Computed values

[WC] cubic Ir2MnGe in Fm-3m, no. 225: heat of formation = -0.10 eV/atom
[GGA-PBEsol] rhombohedral MoMn2N in R-3m, no. 166 (remark: not the ground state): D(E) averaged from about 0.2 eV below to about 0.2 eV above EF = 0.933 states/eV per atom, ⟨vF⟩ = 3.059 10⁵ m/s, spin polarization ratio near the Fermi energy = -1.27 %, maximum local spin moment = 1.437 μ_B, ΔE relative to P-6m2 = 89.51 meV per atom
[GGA-PBEsol] KIn3As2Se2 in P-4m2: heat of formation = -0.48 eV/atom
[r2SCAN meta-GGA] palmierite-type Nb2Ba3O8, (0001)-plane biaxial strain: +1%, cell clamped out of plane: calculated E_gap = 5.21 eV
[PET-OMAD-S (machine-learned potential)] trigonal K2CaSe2 in P-3m1, no. 164: Voigt–Reuss–Hill shear modulus = 10.78 GPa, VRH-averaged elastic modulus E = 27.81 GPa, elastic modulus C11 = 38.19 GPa, elastic modulus C12 = 19.08 GPa, elastic modulus C13 = 16.00 GPa, elastic modulus C33 = 25.58 GPa
[r2SCAN+D3(BJ)] orthorhombic C4H10N2O2 in Pnma, no. 62: average electron effective mass = 2.16 m_0
[TASK] cubic AlScBr6 in Fm-3m, no. 225: average electron effective mass = 0.52 m_0
[HSE06+BSE] Lu2Si2O7 in C2/m, +2.25% shear strain between [001] and [010] (remark: doubtful): Eb^exc of the direct-exciton ground state = 1.005 eV, energy of the first bright exciton = 5.496 eV, real part of the complex refractive index at 589 nm with excitonic effects = 1.844 [observed: Lu2Si2O7 (C2/m): refractive index = 1.74 (Ce-doped)]
[DFT-LDA] trigonal Mo3TiSe2Te6 in P3m1, no. 156, -1.5% biaxial strain parallel to (0001): calculated E_gap = 0.00 eV
[r2SCAN meta-GGA] monoclinic CdCs2SbH in P21/m, no. 11: average of the 2 shortest interatomic distances from the Sb site = 2.799 Å
[PBEsol+DMFT] orthorhombic Rh2TaB4 in Immm, no. 71: calculated E_gap = 0.00 eV
[OFR2] tetragonal Ni4CoRu3 in P4/mmm, no. 123: calculated E_gap = 0.00 eV